Calculations on interstitial H in amorphous In-Sb oxide (In:Sb = 5:1) (mean over sites) with HISS (remark: a learned potential made the glass; not checked against measurements; some of its traps are shallow in r2SCAN, and may ionise in a larger cell) yield an E(OH beside 2 trapped e⁻) − E(hydride) at charge -1 of -0.99 eV.